First-principles data

When the (100) surface of LaCu2GaSn (P4/nmm) (6.6 Å film) is calculated with HISS, the mean density of states in a window of roughly ±0.2 eV centred on EF is 0.601 states/eV per atom.
When AgAu₂PdCa₄(11-20) surface (R-3m) (5.0 Å thick film) is calculated with DFT-r2SCAN, the average nearest-neighbor distance ⟨dNN⟩ is 2.876 angstrom, the slab thickness between the outermost nuclei is 2.912 angstrom and the shortest interatomic distance is 2.823 angstrom.
When Si on the N site (SiN) in Al₂InNAs₂ (Cm) (site fraction 1/6) is calculated with r²SCAN+rVV10, the mean density of states in a window of roughly ±0.4 eV centred on EF is 0.139 states/eV per atom.
We ran DFT-HSE06 on Zn₄CuIr₃ (I4/mmm) and found that its formation energy is -0.24 eV per atom.
When Mg₂SiO₄ (Cmc2₁) is calculated with MS2, the calculated widest gap in the density of states around EF is 5.331 eV and the calculated energy of the lowest unoccupied state relative to the highest occupied state is 5.331 eV. As measured, Mg2SiO4 (forsterite, Pnma) has a band gap of 8.7 eV (300 K, normal-incidence specular reflectance).
We ran r²SCAN+rVV10 on Fe on the Pt site (FePt) in Al₂NiPt (I-4m2) (site fraction 1/9) and found that its mean density of states in a window of roughly ±0.4 eV centred on EF is 0.287 states/eV per atom, its near-EF spin polarization is -15.65 %, its net spin magnetization integrated over the cell is 2.488 μ_B and its max. atomic spin moment ms is 2.432 μ_B.
When the (010) surface of Li2TlCl3 (Immm) (10.2 Å film) is calculated with DFT-HSE06, the calculated E_gap is 5.00 eV.
We ran DFT-HSE06 on Sc₂SbBi (P6₃/mmc) and found that its mean density of states in a window of roughly ±0.4 eV centred on EF is 0.158 states/eV per atom, its isotropic shear modulus μ (Hill approximation) is 40.50 GPa, its Young's modulus E in the Hill approximation is 101.4 GPa, its stiffness matrix element C11 is 108.9 GPa, its stiffness matrix element C12 is 42.45 GPa and its stiffness matrix element C13 is 49.30 GPa.